Computed values

CuSe (Fm-3m, cubic) by revTPSS => computed bandgap 0.00 eV
MgGeTe3 (Pm) by PBE0 (remark: doubtful: the step to a band edge, which was taken from another method's bands, may not hold here) => computed bandgap 1.41 eV
Ga2AlAs3 (P3m1), -2.4% biaxial strain in the (10-10) plane, other dimensions held by GW (G0W0@PBE) => computed bandgap 1.49 eV
InGaAlP3 (Imm2) by HSE06@PBE => computed bandgap 2.22 eV
PbAs<sub>2</sub>S<sub>4</sub> (Pnma, orthorhombic) by GGA-PBE => computed bandgap 0.80 eV
ZrSi (Cmmm), started as Cmmm by rSCAN => computed bandgap 0.00 eV; vs expt.: ZrSi (phase not stated): band gap = 0 eV (metallic, no gap)
KLaMg2O4 (P4/mmm) by HSE06@PBE => computed bandgap 2.60 eV
GeSi5N8 (I-4), +1% biaxial strain in the (110) plane by HSE06@PBE => computed bandgap 5.03 eV
Mg<sub>2</sub>SnSiN<sub>4</sub> (C2, monoclinic), at p = 12 GPa by r2SCAN meta-GGA => computed bandgap 3.09 eV
ZrO2 (C2/m) by r2SCAN meta-GGA => computed bandgap 4.93 eV; vs expt.: ZrO2 (phase not stated): band gap = 5.8 eV (gate oxide)
GeSi<sub>2</sub> (Cm, monoclinic), -2% axial strain in the [100] direction by HSE06@PBE => computed bandgap 0.74 eV
ordered Ba0.5Sr0.5HfO3 (Pmm2), (100) plane strained biaxially by +3% by GGA-PBEsol => computed bandgap 3.48 eV
InGa<sub>2</sub>AlO<sub>6</sub> (R3, rhombohedral) by PBE+D3 => computed bandgap 2.35 eV
PbSrSn<sub>2</sub>O<sub>6</sub> (P4mm, tetragonal) by HSE06 hybrid DFT => computed bandgap 2.53 eV
PdIr (R-3m, rhombohedral), -1.2% isotropic strain within the (0001) plane by r2SCAN meta-GGA => computed bandgap 0.00 eV
VZrC2 (P4/nmm) by GGA-PBE => computed bandgap 0.00 eV